Simulation summary

Calculations on the (2 1 1) facet of chalcopyrite-ordered Ga2SbAs with r2SCAN+rVV10 yield a surface energy of 0.82 J/m2. Calculations on the (01-12) facet of Li7AgCo8C32O32 in No. 160 (no spin) with DFT (r2SCAN) yield a surface energy of 0.16 J/m2. Calculations on the (0 0 1) facet of Zr2OsPd2Cd2 in No. 139 with DFT (r2SCAN) yield a surface energy of 0.75 J/m2. Calculations on the (01-13) facet of Mg3Se2S in No. 164 with r2SCAN+rVV10 yield a surface energy of 0.70 J/m2. Calculations on the (0001) surface of Na2Hf8C7O2 in R-3m with r2SCAN+rVV10 yield a surface energy of 0.58 J/m2. Calculations on the (1 1 0) facet of Pt5Si3 in No. 55 with DFT (r2SCAN) (remark: perhaps lowered by a distortion) yield a surface energy of 1.27 J/m2. Calculations on the (1 5 0) facet of CaO (quicklime) in No. 63 with DFT (r2SCAN) yield a surface energy of 0.81 J/m2. When CaO (Fm-3m) is measured, the mean surface energy is 1.31 J/m² (296 K, total surface energy, heat of solution). With r2SCAN+rVV10, we obtain for the (1 1 0) facet of Li3IrPd4Cd4In4 in No. 225 a surface energy of 1.17 J/m2. Calculations on the (01-16) surface of Ca7Mg2Sb2Te6 in P-3m1 with r2SCAN+rVV10 yield a surface energy of 0.56 J/m2. With DFT (r2SCAN), we obtain for the (211) surface of SmPt3Ge in P4/nmm a surface energy of 1.38 J/m2. Calculations on the (1 0 0) facet of HgZnSe2 in No. 122 with r2SCAN+rVV10 yield a surface energy of 0.47 J/m2. Calculations on the (311) surface of Tl2WO6 in P21/c with DFT (r2SCAN) (remark: perhaps lowered by a distortion) yield a surface energy of 0.73 J/m2.